Calculated properties

Crystal & Space group & System & Functional & Result \\
\hline
orthorhombic WNb & Cmme & (010) face, 4.6 Å thick & WC & work function 4.60 eV \\
tetragonal SnSiO$_4$ & P-42$_1$m & neutral vacant O site (Va$_\text{O}$) (next to 2 Si and 1 Sn), 24 atoms/cell & HSE06 & calculated largest spacing between adjacent energy levels near the Fermi level 2.765 eV; calculated ε(lowest unoccupied) − ε(highest occupied) 2.765 eV \\
monoclinic ZrO2 & P21/c & (001) surface, 10.6 Å film & LDA & ionisation energy 7.47 eV \\
rhombohedral WSiC$_2$ & R3m & W-site vanadium, 1 out of 7 & PBE & cell length a 3.112 Å; unit-cell parameter c 16.72 Å; average distance from the impurity site to the 4 nearest atoms 2.005 Å; relative change in volume per atom -0.724 % \\